First-principles data

* ScAl3 (No. 221), free-standing 1.02 nm thick (100) film, 5 atomic planes, Al termination on each side, ordered O adsorption on the top surface at 6 atoms nm⁻², [011] transport at 300 K: PBEsol on rescaled r²SCAN geometries (remark: not checked against measurements) ballistic conductance per width 5.76 G₀/nm, ballistic conductance per cross-sectional area 0.438 ×10¹⁵ S/m², ratio to the bulk's ballistic conductance per area 0.760, ratio to the bulk's conductivity (at the same constant relaxation time) 0.641, ratio to the clean film's ballistic conductance (along the same crystal direction) 0.845